Simulation summary

Se₈TaTi₂V in Cmm2, no. 35 / PBEsol / formation energy from the elements: -0.80 eV/atom
AlNi₄Y in P6̄m2, no. 187 / LDA (remark: doubtful: it includes the strain energy of another functional's geometry) / formation energy from the elements: -0.45 eV/atom
O₆Si₂Sn in C2, no. 5 / LDA / mean atomic volume: 13.4 A^3/atom
ordered W₀.₇₅Mo₀.₂₅S₂ in P6̄m2, no. 187 / rev-vdW-DF2 / mean atomic volume: 17.9 A^3/atom